According to DFT-r2SCAN, an In atom (with a share of the trapped electrons; neighbours O at 2.16, 2.34 and 2.46 Å; nearest metal Zn at 2.99 Å; 2.49 Å from the defect) at interstitial H (charge -1; as a hydroxyl; nearest metals Ga at 2.4 Å, In at 2.5 Å, In at 2.6 Å, In at 2.8 Å and Ga at 3.0 Å) in amorphous InGaZnO4 of low density (4.75 g/cm³) (remark: such values missed their lab check, which had only other elements; a learned potential made the glass; it may ionize in a larger cell; metals trap two of the electrons, and in HSE06 such forms are almost never as stable as charge +1) has a ¹¹⁵In quadrupolar coupling constant C_Q of -329 MHz and an asymmetry parameter of the nuclear quadrupole interaction of 0.35.